Computed values

- Ta₃V₂CN₄ (P6̄m2): GGA-PBEsol (remark: without LO-TO splitting) top zone-centre optical mode 683 cm-1
- SnGeSe₄ (C2/m), -0.75% isotropic strain within the (100) plane: optB88-vdW (remark: without LO-TO splitting) top zone-centre optical mode 245 cm-1
- TaNi (P2₁/m): GGA-PBEsol (remark: without LO-TO splitting) top zone-centre optical mode 240 cm-1
- CaMgHf₂O₆ (Imm2): MACE-MPA-0 (machine-learned potential) (remark: without LO-TO splitting) top zone-centre optical mode 772 cm-1